Calculated properties

When TiTaO4 (space group Cmmm) (on the lattice of YTaO4) is calculated with HSEsol, the largest single-site spin moment (m_max) is 0.915 μ_B.

We ran GGA-PBE on RbV2O5 (space group Pmmn, orthorhombic) and found that its largest single-site spin moment (m_max) is 0.612 μ_B.

We ran GGA-PBE on RuCoSn2 (space group P21, monoclinic) (ε_biax = +0.5% in the (010) plane) and found that its largest single-site spin moment (m_max) is 0.957 μ_B, its energy relative to the unstrained structure is 0.544 meV atom⁻¹ and its half-trace of the in-plane stress tensor (compression negative) is 1.086 GPa.

When CeRuPO (space group P4/nmm, tetragonal) (15 GPa) is calculated with LDA, the largest single-site spin moment (m_max) is 0.180 μ_B.

We ran PBE+U on Mg2GdYNi8 (space group R3m, rhombohedral) and found that its largest single-site spin moment (m_max) is 6.920 μ_B.

We ran GGA-PBEsol on a 2D sheet of NiI2 (nickel iodide) (remark: not the ground state) and found that its largest single-site spin moment (m_max) is 1.240 μ_B.

We ran rev-vdW-DF2 on VCl3 (vanadium(III) chloride) (space group R-3, rhombohedral) and found that its largest single-site spin moment (m_max) is 1.846 μ_B.

When spinel cobalt chromite (space group Fd-3m, cubic) is calculated with GGA-PBEsol, the largest single-site spin moment (m_max) is 2.829 μ_B.

When MnHgS2 (space group P3m1, trigonal) (constrained to the CdHgS2 lattice) is calculated with LDA, the largest single-site spin moment (m_max) is 4.215 μ_B.

We ran HSE06 on LaPrCl6 (space group P-6) (+1.6% biaxial strain in the (0001) plane) and found that its largest single-site spin moment (m_max) is 1.905 μ_B.

We ran HSE06 on Pb2MnHgO4 (space group P4/mmm, tetragonal) and found that its largest single-site spin moment (m_max) is 2.911 μ_B.

We ran PBE+U on CdMnSe2 (space group P3m1, trigonal) and found that its largest single-site spin moment (m_max) is 4.460 μ_B.

Experiment gives BiFeO3 (perovskite, R3c) an ordered moment of 3.7 μB (for Fe, neutron diffraction). When super-tetragonal bismuth ferrite is calculated with LDA (remark: not the ground state), the largest single-site spin moment (m_max) is 4.057 μ_B.

We ran PBE+U on GdFe8AsP4 (space group Pmmn, orthorhombic) and found that its largest single-site spin moment (m_max) is 6.930 μ_B.

We ran r²SCAN on V5Fe4Zn3O16 (space group P-4m2, tetragonal) and found that its largest single-site spin moment (m_max) is 4.030 μ_B.

We ran r²SCAN on MgMn2O4 (magnesium manganite) (space group Fddd, orthorhombic) and found that its largest single-site spin moment (m_max) is 3.710 μ_B.

We ran r²SCAN on MgNiFe4O8 (space group R3m, rhombohedral) (ε_biax = -2.4% in the (0001) plane) (remark: not the ground state) and found that its largest single-site spin moment (m_max) is 4.144 μ_B and its half-trace of the in-plane stress tensor (compression negative) is -8.083 GPa.

When MnSiO3 (manganese metasilicate) (space group R-3, rhombohedral) is calculated with r²SCAN, the largest single-site spin moment (m_max) is 4.486 μ_B.

When LaYV2O6 (space group P-3m1, trigonal) (AFM stacking of FM (0001) layers) is calculated with GGA-PBEsol, the largest single-site spin moment (m_max) is 1.272 μ_B and the relative energy vs. FM start is -2.98 meV per V atom.

We ran GGA-PBEsol on MnZnS2 (space group Cm) (+0.75% biaxial strain in the (010) plane) and found that its largest single-site spin moment (m_max) is 4.003 μ_B, its energy relative to the unstrained structure is 0.682 meV atom⁻¹ and its half-trace of the in-plane stress tensor (compression negative) is 0.864 GPa.

When H2NiSO5 (space group C2/c, monoclinic) is calculated with HSE06, the largest single-site spin moment (m_max) is 1.770 μ_B.

We ran r²SCAN on RbMnPdF5 (space group Imma, orthorhombic) and found that its largest single-site spin moment (m_max) is 4.560 μ_B.

In experiments on KMnF3 (perovskite, Pm-3m), the ordered moment is 5.1 μB (for Mn, neutron diffraction). We ran rev-vdW-DF2+U on cubic perovskite potassium manganese fluoride (AFM stacking of FM (001) layers) and found that its largest single-site spin moment (m_max) is 4.672 μ_B.

We ran GGA-PBEsol on half-Heusler TbNiSb (space group F-43m, cubic) and found that its largest single-site spin moment (m_max) is 5.899 μ_B.